Task: estimate the r2SCAN result for melt-quenched amorphous Al2O3–Nb2O5–TiO2 (28.1 mol% Al2O3, 28.1 mol% Nb2O5, 43.8 mol% TiO2) (remark: a learned potential made the glass).
Answer: ε(0) 19.0

Q: What does r2SCAN+rVV10 give for melt-quenched amorphous Hf0.76Si0.24O1.38N0.41 (remark: a learned potential made the glass)?
A: The mass density (ρ) is 8.125 g/cm^3, the elastic modulus (E) is 142 GPa, the ⟨CN_cation⟩ is 5.56, the average nearest-neighbor bond length is 2.043 Å and the energy of formation from the elements is -3.04 eV per atom.

Q: What does r2SCAN+rVV10 give for melt-quenched amorphous As45Te35Si20 (remark: a learned potential made the glass)?
A: The mass density (ρ) is 4.627 g/cm^3, the elastic modulus (E) is 24.0 GPa, the mean coordination number (MCN) is 2.87, the average nearest-neighbor bond length is 2.517 Å and the energy of formation from the elements is 0.0656 eV per atom.

Q: What does r2SCAN+rVV10 give for melt-quenched amorphous Al2O3–HfO2–SiO2 (20.5 mol% Al2O3, 39.8 mol% HfO2, 39.8 mol% SiO2) (remark: a learned potential made the glass)?
A: The mass density (ρ) is 5.200 g/cm^3, the elastic modulus (E) is 126 GPa, the ⟨CN_cation⟩ is 4.96, the average nearest-neighbor bond length is 1.884 Å and the energy of formation from the elements is -3.29 eV per atom.

Q: What does r2SCAN with HSE06's shift give for amorphous Al56Sc28La16 oxide (remark: a learned potential made the glass)?
A: The theoretical optical band gap (Tauc) is 5.92 eV and the real part of the refractive index at 633 nm is 1.870.

Task: estimate the r2SCAN+rVV10 result for melt-quenched amorphous In2O3–SiO2–Ga2O3 (38.8 mol% In2O3, 45 mol% SiO2, 16.3 mol% Ga2O3) (remark: a learned potential made the glass).
Answer: mass density (ρ) 5.146 g/cm^3, elastic modulus (E) 95.5 GPa, ⟨CN_cation⟩ 4.94, average nearest-neighbor bond length 1.982 Å and energy of formation from the elements -2.20 eV per atom

Task: estimate the r2SCAN result for melt-quenched amorphous Se54S30Ge16 (remark: a learned potential made the glass).
Answer: ε(0) 6.34

Task: estimate the r2SCAN with HSE06's shift result for melt-quenched amorphous SnO2–HfO2–Ga2O3 (56.2 mol% SnO2, 31.5 mol% HfO2, 12.4 mol% Ga2O3) (remark: a learned potential made the glass).
Answer: theoretical optical band gap (Tauc) 3.27 eV and real part of the refractive index at 633 nm 2.048

Task: estimate the r2SCAN+rVV10 result for melt-quenched amorphous In2O3–ZnO–HfO2–SnO2 (28.2 mol% In2O3, 38.5 mol% ZnO, 25.6 mol% HfO2, 7.7 mol% SnO2) (remark: a learned potential made the glass).
Answer: mass density (ρ) 7.142 g/cm^3, elastic modulus (E) 112 GPa, ⟨CN_cation⟩ 5.40, average nearest-neighbor bond length 2.103 Å and energy of formation from the elements -2.17 eV per atom

Task: estimate the r2SCAN result for melt-quenched amorphous SiO2–La2O3–Al2O3–SrO (44 mol% SiO2, 18.7 mol% La2O3, 14.7 mol% Al2O3, 22.7 mol% SrO) (remark: a learned potential made the glass).
Answer: ε(0) 11.2

Task: estimate the r2SCAN+rVV10 result for melt-quenched amorphous SiO2–CaO–Al2O3 (56.5 mol% SiO2, 30.5 mol% CaO, 13 mol% Al2O3) (remark: a learned potential made the glass).
Answer: mass density (ρ) 2.653 g/cm^3, elastic modulus (E) 77.8 GPa, ⟨CN_cation⟩ 4.63, average nearest-neighbor bond length 1.941 Å and energy of formation from the elements -3.15 eV per atom

Task: estimate the r2SCAN+rVV10 result for melt-quenched amorphous In2O3–ZnO–Ga2O3–SiO2 (22.4 mol% In2O3, 44.9 mol% ZnO, 13.6 mol% Ga2O3, 19 mol% SiO2) (remark: a learned potential made the glass).
Answer: mass density (ρ) 5.496 g/cm^3, elastic modulus (E) 99.1 GPa, ⟨CN_cation⟩ 4.71, average nearest-neighbor bond length 1.991 Å and energy of formation from the elements -1.97 eV per atom

Q: What does r2SCAN+rVV10 give for melt-quenched amorphous Te79Sb13As8 (remark: a learned potential made the glass)?
A: The mass density (ρ) is 5.748 g/cm^3, the elastic modulus (E) is 19.5 GPa, the mean coordination number (MCN) is 2.47, the average nearest-neighbor bond length is 2.835 Å and the energy of formation from the elements is 0.0808 eV per atom.

Task: estimate the r2SCAN+rVV10 result for amorphous Bi46Al40Te14 oxide (remark: a learned potential made the glass).
Answer: mass density (ρ) 6.433 g/cm^3, elastic modulus (E) 65.0 GPa, ⟨CN_cation⟩ 4.69, average nearest-neighbor bond length 2.066 Å and energy of formation from the elements -2.03 eV per atom

Q: What does r2SCAN give for melt-quenched amorphous B2O3–CaO–SiO2 (52.7 mol% B2O3, 32.1 mol% CaO, 15.3 mol% SiO2) (remark: a learned potential made the glass)?
A: The ε(0) is 5.79.

Q: What does r2SCAN give for melt-quenched amorphous B0.67Mg0.33O0.64N0.46 (remark: a learned potential made the glass)?
A: The ε(0) is 7.20.

Q: What does r2SCAN with HSE06's shift give for melt-quenched amorphous SiO2–B2O3–P2O5 (73.4 mol% SiO2, 14.6 mol% B2O3, 12 mol% P2O5) (remark: a learned potential made the glass)?
A: The theoretical optical band gap (Tauc) is 7.87 eV and the real part of the refractive index at 633 nm is 1.465.

Task: estimate the r2SCAN result for melt-quenched amorphous In2O3–Ga2O3–HfO2 (56.6 mol% In2O3, 20.4 mol% Ga2O3, 23 mol% HfO2) (remark: a learned potential made the glass).
Answer: ε(0) 15.7

Q: What does r2SCAN+rVV10 give for melt-quenched amorphous Al0.76Si0.24O0.66N0.64 (remark: a learned potential made the glass)?
A: The mass density (ρ) is 3.111 g/cm^3, the elastic modulus (E) is 204 GPa, the ⟨CN_cation⟩ is 4.28, the average nearest-neighbor bond length is 1.823 Å and the energy of formation from the elements is -2.18 eV per atom.

Q: What does r2SCAN give for amorphous In43Zn39Sn18 oxide (remark: a learned potential made the glass)?
A: The ε(0) is 14.5.

Q: What does r2SCAN give for melt-quenched amorphous ZrO2–Al2O3–HfO2–BaO (42.2 mol% ZrO2, 20.5 mol% Al2O3, 24.1 mol% HfO2, 13.3 mol% BaO) (remark: a learned potential made the glass)?
A: The ε(0) is 15.6.

Task: estimate the r2SCAN+rVV10 result for melt-quenched amorphous Hf0.87Al0.13O1.07N0.58 (remark: a learned potential made the glass).
Answer: mass density (ρ) 9.214 g/cm^3, elastic modulus (E) 161 GPa, ⟨CN_cation⟩ 5.78, average nearest-neighbor bond length 2.100 Å and energy of formation from the elements -2.92 eV per atom

Q: What does r2SCAN+rVV10 give for melt-quenched amorphous Ge10Sb20Se70 (remark: a learned potential made the glass)?
A: The mass density (ρ) is 4.703 g/cm^3, the elastic modulus (E) is 16.9 GPa, the mean coordination number (MCN) is 2.46, the average nearest-neighbor bond length is 2.509 Å and the energy of formation from the elements is -0.135 eV per atom.

Q: What does r2SCAN give for melt-quenched amorphous Te40S25Sb24Ge11 (remark: a learned potential made the glass)?
A: The ε(0) is 26.4.

Q: What does r2SCAN give for amorphous Ta58Ge31Al11 oxide (remark: a learned potential made the glass)?
A: The ε(0) is 13.4.

Task: estimate the r2SCAN+rVV10 result for melt-quenched amorphous HfO2–Ta2O5–MgO (55.5 mol% HfO2, 15.6 mol% Ta2O5, 28.9 mol% MgO) (remark: a learned potential made the glass).
Answer: mass density (ρ) 7.968 g/cm^3, elastic modulus (E) 126 GPa, ⟨CN_cation⟩ 5.86, average nearest-neighbor bond length 2.056 Å and energy of formation from the elements -3.38 eV per atom

Q: What does r2SCAN give for amorphous Si78Al22 oxynitride with 43% N (remark: a learned potential made the glass)?
A: The ε(0) is 7.09.

Q: What does r2SCAN give for melt-quenched amorphous Al2O3–P2O5–SiO2–B2O3 (26 mol% Al2O3, 18.7 mol% P2O5, 37.4 mol% SiO2, 17.9 mol% B2O3) (remark: a learned potential made the glass)?
A: The ε(0) is 4.62.

Task: estimate the r2SCAN result for melt-quenched amorphous SiO2-GeO2 (molar ratio 75:25) (remark: a learned potential made the glass).
Answer: ε(0) 4.10

Q: What does r2SCAN give for melt-quenched amorphous Se81Si19 (remark: a learned potential made the glass)?
A: The ε(0) is 6.62.

Q: What does r2SCAN+rVV10 give for melt-quenched amorphous BaO–ZrO2–SiO2 (40 mol% BaO, 34 mol% ZrO2, 26 mol% SiO2) (remark: a learned potential made the glass)?
A: The mass density (ρ) is 4.759 g/cm^3, the elastic modulus (E) is 72.0 GPa, the ⟨CN_cation⟩ is 6.09, the average nearest-neighbor bond length is 2.361 Å and the energy of formation from the elements is -3.38 eV per atom.

Task: estimate the r2SCAN result for melt-quenched amorphous Al0.63La0.37O0.93N0.38 (remark: a learned potential made the glass).
Answer: ε(0) 17.1